Simulation summary

interstitial O at the asymmetric 40.5° grain boundary (5 -14 3)/(-5 -13 6) (Σ23) in bcc Mo, site ranked 82 of 86 from the most stable by a learned potential, 0.66 solute atoms per nm² | r2SCAN + Landauer transport (remark: this method missed its lab check on pure metals' clean boundaries) | solute-induced increase in specific grain boundary resistance 0.082 fΩ m² | specific resistance 1.01 fΩ m² | average electron reflection coefficient, incident from the (5 -14 3) grain 55.5 % | average electron reflection coefficient, incident from the (-5 -13 6) grain 54.8 % | Landauer G/A 0.5461 ×10¹⁵ S/m²
cyclo[C(CH2CH3)(SiCl)CHCHCHCH] adsorbed on δ-phase Ni2Si(100) with Ni termination (axes b < a < c) | rev-vdW-DF2 | adsorbate net charge from Bader charge analysis 0.03 e | work-function difference between the surface with and without the adsorbate, one adsorbate per 1.05 nm² -0.56 eV | highest harmonic vibrational frequency of the adsorbate 3099 cm^-1
2H-WS2 (P63/mmc), interstitial As, with the pure elements as reservoirs | hybrid DFT (HSE06) (remark: a lower state may be missing; not checked against measurements) | formation energy with the Fermi level at midgap 4.82 eV | preferred defect charge q with the electron chemical potential at mid-gap -1 e | ΔE_f(q = +2) with the Fermi energy at the VBM 4.44 eV | ΔE_f(q = +1) with the Fermi energy at the VBM 4.74 eV | ΔE_f(q = -1) with the Fermi energy at the VBM 5.61 eV
the gas-phase dissociative ionization e⁻ + HSCH2CH2SH → HSCH2CH2S + H⁺ + 2 e⁻, parent molecule: 1,2-ethanedithiol | PBE0-D3(BJ)//ωB97X-D3(BJ) (remark: not checked against measurements) | E_th (thermochemical, 0 K) 17.20 eV
h-boron nitride, Ni interstitial (Ni_i) | r2SCAN+rVV10 with HSE06 band edges (remark: a lower state may be missing) | zero-phonon line for electron capture in charge state +1 3.07 eV | Franck–Condon shift for electron capture at charge +1 1.00 eV | ⟨ħω⟩ (e⁻ capture, initial q = +1) 70 meV | classical barrier for nonradiative electron capture in the +1 charge state 1.07 eV | emission bandwidth at room temperature for electron capture by a center of charge +1 0.67 eV
regular O atom near the a-Al2O3/a-InGaZnO4 interface, 1.4 Å into the amorphous Al2O3 from interface 2, total charge +1, reaction: among the atoms of O-H, a step that breaks In-O, In-O, In-O, Zn-O, O-Al, O-H, Al-O and Al-O and forms In-O, In-O, In-O, O-Al, O-Al and O-H | HISS + transition-state theory with a kT/h prefactor (remark: one path at one site in one model; a more direct path may be much lower; may include a change elsewhere in the stack; not checked against measurements) | log₁₀ of the forward reaction rate (s⁻¹) including zero-point energy at 125 °C -12.2 | log₁₀ of the forward reaction rate (s⁻¹) including zero-point energy at 400 °C -1.7
bare Si0.5Ge0.5(100), with buckled dimers (p(2×2)), surface Si atom (bonded to 3 Ge, and to Cl of the adsorbate; 0.5 Å below the adsorbate-free surface's top heavy atom) beside reacted SiHCl3 (split into Cl2HSi (on Ge) and Cl (on Si)), coverage 0.82 per nm² | r2SCAN ΔSCF on r2SCAN+rVV10 geometries (remark: its lab check passed, but had no case like this; one random arrangement of the alloy; other products may be lower) | E_B(Si 2p3/2) (adsorbate-free surface E_vac = 0, calibrated to one experimental line) 105.04 eV | Si 2p3/2 core-level shift with respect to the substrate line 0.84 eV | initial-state contribution to the Si 2p3/2 core-level shift relative to the substrate peak 0.67 eV | final-state term of ΔE_B(Si 2p3/2) relative to the substrate peak 0.17 eV
H2* dissociation to 2 H* on Si-terminated tetragonal MoSi2(112) in the presence of preadsorbed hydrogen (9.7 atoms/nm²), 1.24 nm² of surface per periodic cell | rev-vdW-DF2 (remark: this method missed its lab check on clean surfaces' barriers; the barrier may be too high, as the path starts above the reactants' lowest state; the surface itself rearranges; the layer rearranges into a higher form than its reference, and a lower one may exist; DFT didn't follow the whole path) | forward barrier E_a,fwd, referenced to the adsorbed reactant 1.35 eV | apparent activation barrier, referenced to the gas-phase reactant 1.27 eV